Within ωB97X-D3(BJ), gaseous YHEt2 (name: diethylhydridoyttrium) is found to have a Y-H distance (center to ligand) of 2.024 Å, a Y-C distance (center to ligand) of 2.316 Å, a C-Y-C angle of 117 degrees and a C-Y-H angle of 119 degrees.
gaseous YH3⁻ (doublet, anion of: yttrium trihydride) was studied in ωB97X-D3(BJ), where its Y-H distance (center to ligand) equals 2.049 Å and its H-Y-H angle equals 109 degrees.
gaseous YH3 was studied in PBE0-D3(BJ), where its Y-H distance (centre to ligand) equals 1.976 Å, its intrinsic atomic orbital charge on the central Y equals 1.27 e and its Bader charge on the central Y equals 2.02 e.